Fe1 Ni1 Pd1 Pt1 (100) (I-4m2), 5.7 Å thick | PBEsol | density of states N(E) averaged over approximately EF ± 0.2 eV: 1.110 states/eV per atom | largest atomic spin magnetic moment: 3.281 μ_B
Sc2SbSe (R-3m), (11-20) surface, 9.9 Å film | EV93 | work function: 3.18 eV
B3 C3 Mo4 Sc4 (P-1) | OFR2 | density of states N(E) averaged over approximately EF ± 0.4 eV: 0.486 states/eV per atom
Bi1 Ge2 Hf1 O8, slab cut parallel to the (100) plane, around 10 Å in thickness | HSE06 | work function: 7.23 eV
BaCa2As2O8 (R-3), neutral As vacancy, 26-atom cell | PBEsol (remark: doubtful: the cell, or its vacuum, may be too small for this result) | largest atomic spin magnetic moment: 0.463 μ_B
Co3 Ni3 Pt1 (P63/m) | EAM (force field) | lowest Γ-point phonon frequency excluding acoustic modes (imaginary reported as negative): 90.57 1/cm
Fe1 Pd1 Rh1 Zn1 (110) (F-43m), 4.2 Å thick | PBEsol+SOC | density of states N(E) averaged over approximately EF ± 0.2 eV: 0.759 states/eV per atom | largest atomic spin magnetic moment: 3.222 μ_B | maximum absolute m_orb over all atomic sites: 0.074 μ_B
Mn6Ge2P (P-62m), (10-10) surface, 10.9 Å film | MACE-MPA-0 (machine-learned potential) | surface energy: 1.63 J m⁻²
Ge1 S1 Se5 Sn2 (Cm) | r2SCAN+D3(BJ) (remark: doubtful) | electron band mass: 0.35 mₑ
ordered ReSe0.5Te1.5 (P-1) | r2SCAN+D3(BJ) | cell volume per atom: 24.6 Å³/atom
ordered LiCl0.5Br0.5 (P-4m2), neutral Br vacancy, 32 atoms/cell | PBEsol | total spin magnetic moment of the cell: 0.999 μ_B | largest atomic spin magnetic moment: 0.014 μ_B
Ge1 Mo4 Si2 V1 (C2/c), Ge-site Al, 1-in-4 replacement | r2SCAN | lattice parameter along the a axis: 10.84 Å | cell parameter along the b axis: 9.695 Å | unit-cell parameter c: 4.840 Å | average distance from the impurity site to the 10 nearest atoms: 2.614 Å | relative change in volume per atom: 0.013 %